[r2SCAN] tetragonal SrY2Pd3 [#123]: elastic constant C11 = 117 GPa, elastic constant C12 = 47.3 GPa, elastic constant C13 = 44.9 GPa, elastic constant C33 = 117 GPa, elastic constant C44 = 21.0 GPa, elastic constant C66 = 28.5 GPa
[r2SCAN] Rb2KReO4 [I-4]: energy separation between the two highest valence bands = 1.64 eV